Simulation summary

r²SCAN+U run on FeAlF₅ (Immm, orthorhombic) (remark: without LO-TO splitting) finished: ω_max(Γ) = 708 cm^-1